First-principles data

Within HSE06, substitutional Cr on the Ga site in gallium arsenide (charge -1, spin 2, about Cs symmetry, nucleus: As with 3 Ga at 2.41 to 2.43 Å and 1 Cr at 2.51 Å, 2.51 Å from the atom with the most spin) (remark: the isotropic part lacks core polarization; in a test radical the isotropic part was over 25% off the all-electron value) is found to have an isotropic ⁷⁵As hyperfine coupling a of -15.2 MHz and an axial ⁷⁵As hyperfine coupling b (A∥ = a + 2b) of -2.92 MHz.